DFT results

| Crystal | Case | Theory | Remark | Result |
|---|---|---|---|---|
| gaseous ReOF3⁻ | doublet, anion of: trifluorooxorhenium | ωB97X-D3(BJ) | - | Hirshfeld charge of the rhenium atom 0.30 e; Hirshfeld charge of the oxygen atom -0.36 e; lowest F Hirshfeld atomic charge -0.32 e; maximum F partial atomic charge (Hirshfeld) -0.31 e; Hirshfeld spin population on the Re atom 0.89; Hirshfeld spin population on the O atom -0.05 |
| gaseous ReO3(NH2)⁺ | doublet, cation of: amidotrioxorhenium | ωB97X-D3(BJ) | - | Hirshfeld charge of the rhenium atom 1.03 e; lowest O Hirshfeld atomic charge -0.19 e; maximum O partial atomic charge (Hirshfeld) -0.17 e; Hirshfeld charge on the NH2 ligand 0.52 e; Hirshfeld spin population on the Re atom -0.05; lowest Hirshfeld spin population (Nα − Nβ) on one O atom 0.02 |
| gaseous ReCl5⁺ | doublet, cation of: rhenium pentachloride | ωB97X-D3(BJ) | - | Hirshfeld charge of the rhenium atom 0.57 e; lowest Cl Hirshfeld atomic charge 0.06 e; maximum Cl partial atomic charge (Hirshfeld) 0.20 e; Hirshfeld spin population on the Re atom 0.74; lowest Hirshfeld spin population (Nα − Nβ) on one Cl atom -0.01; highest Hirshfeld-partitioned spin population at a single Cl center 0.07 |
| gaseous ReBr⁻ | sextet, anion of: rhenium monobromide | ωB97X-D3(BJ) | - | Hirshfeld charge of the rhenium atom -0.51 e; Hirshfeld charge of the bromine atom -0.49 e; Hirshfeld spin population on the Re atom 4.82; Hirshfeld spin population on the Br atom 0.18 |
| gaseous ReOCl3 | name: trichlorooxorhenium | ωB97X-D3(BJ) | - | Hirshfeld charge of the rhenium atom 0.58 e; Hirshfeld charge of the oxygen atom -0.23 e; q_Hirshfeld per Cl atom -0.12 e; Hirshfeld spin population on the Re atom 1.42; Hirshfeld spin population on the O atom 0.07; Hirshfeld atomic spin population of each Cl 0.17 |
| gaseous ReF6 | name: rhenium hexafluoride | ωB97X-D3(BJ) | - | Hirshfeld charge of the rhenium atom 0.92 e; lowest F Hirshfeld atomic charge -0.17 e; maximum F partial atomic charge (Hirshfeld) -0.15 e; Hirshfeld spin population on the Re atom 0.72; lowest Hirshfeld spin population (Nα − Nβ) on one F atom 0.04; highest Hirshfeld-partitioned spin population at a single F center 0.07 |
| gaseous ReBr3⁻ | sextet, anion of: rhenium tribromide | ωB97X-D3(BJ) | - | Hirshfeld charge of the rhenium atom 0.17 e; q_Hirshfeld per Br atom -0.39 e; Hirshfeld spin population on the Re atom 4.28; Hirshfeld atomic spin population of each Br 0.24 |
| gaseous ReO2F⁻ | doublet, anion of: fluorodioxorhenium | ωB97X-D3(BJ) | - | Hirshfeld charge of the rhenium atom 0.20 e; q_Hirshfeld per O atom -0.44 e; Hirshfeld charge of the fluorine atom -0.32 e; Hirshfeld spin population on the Re atom 0.83; Hirshfeld atomic spin population of each O 0.04; Hirshfeld spin population on the F atom 0.08 |
| gaseous ReF2⁻ | quintet, anion of: rhenium difluoride | ωB97X-D3(BJ) | - | Hirshfeld charge of the rhenium atom -0.23 e; q_Hirshfeld per F atom -0.39 e; Hirshfeld spin population on the Re atom 3.75; Hirshfeld atomic spin population of each F 0.13 |
| gaseous ReMe⁺ | sextet, cation of: methylrhenium | ωB97X-D3(BJ) | - | Hirshfeld charge of the rhenium atom 0.91 e; Hirshfeld fragment charge of the CH3 ligand 0.09 e; Hirshfeld spin population on the Re atom 4.88; spin population on the CH₃ ligand from Hirshfeld analysis 0.12 |
| gaseous ReS2 | name: rhenium disulfide | ωB97X-D3(BJ) | - | Hirshfeld charge of the rhenium atom 0.35 e; q_Hirshfeld per S atom -0.17 e; Hirshfeld spin population on the Re atom 2.81; Hirshfeld atomic spin population of each S 0.10 |
| gaseous ReO2Cl3⁺ | doublet, cation of: trichlorodioxorhenium | ωB97X-D3(BJ) | - | Hirshfeld charge of the rhenium atom 0.84 e; q_Hirshfeld per O atom -0.11 e; lowest Cl Hirshfeld atomic charge 0.07 e; maximum Cl partial atomic charge (Hirshfeld) 0.16 e; Hirshfeld spin population on the Re atom 0.01; Hirshfeld atomic spin population of each O 0.00 |
| gaseous ReO2Cl2⁺ | singlet, cation of: dichlorodioxorhenium | ωB97X-D3(BJ) | - | Hirshfeld charge of the rhenium atom 0.94 e; q_Hirshfeld per O atom -0.11 e; q_Hirshfeld per Cl atom 0.14 e |
| gaseous ReCl⁻ | sextet, anion of: rhenium monochloride | ωB97X-D3(BJ) | - | Hirshfeld charge of the rhenium atom -0.53 e; Hirshfeld charge of the chlorine atom -0.47 e; Hirshfeld spin population on the Re atom 4.82; Hirshfeld spin population on the Cl atom 0.18 |
| gaseous ReI3⁻ | sextet, anion of: rhenium triiodide | ωB97X-D3(BJ) | - | Hirshfeld charge of the rhenium atom 0.10 e; q_Hirshfeld per I atom -0.37 e; Hirshfeld spin population on the Re atom 4.19; Hirshfeld atomic spin population of each I 0.27 |
| gaseous ReH4⁺ | triplet, cation of: rhenium tetrahydride | ωB97X-D3(BJ) | - | Hirshfeld charge of the rhenium atom 0.86 e; q_Hirshfeld per H atom 0.04 e; Hirshfeld spin population on the Re atom 1.97; Hirshfeld atomic spin population of each H 0.01 |
| gaseous ReI2 | name: rhenium diiodide | ωB97X-D3(BJ) | - | Hirshfeld charge of the rhenium atom 0.35 e; q_Hirshfeld per I atom -0.17 e; Hirshfeld spin population on the Re atom 4.50; Hirshfeld atomic spin population of each I 0.25 |
| gaseous ReO2(OH) | name: hydroxodioxorhenium | ωB97X-D3(BJ) | - | Hirshfeld charge of the rhenium atom 0.62 e; Hirshfeld charge of each terminal oxygen attached directly to the central rhenium -0.29 e; net Hirshfeld charge of the hydroxide ligand -0.06 e |
| gaseous ReO3(OH) | name: hydroxotrioxorhenium | ωB97X-D3(BJ) | - | Hirshfeld charge of the rhenium atom 0.94 e; Hirshfeld charge of each terminal oxygen attached directly to the central rhenium -0.29 e; net Hirshfeld charge of the hydroxide ligand -0.07 e |
| gaseous Re(OH)2⁺ | triplet, cation of: dihydroxorhenium | ωB97X-D3(BJ) | a ground state's spin is unsure | Hirshfeld charge of the rhenium atom 0.81 e; Hirshfeld partial charge of each hydroxide ligand 0.09 e; Hirshfeld spin population on the Re atom 1.99; Hirshfeld spin density on each hydroxide ligand 0.01 |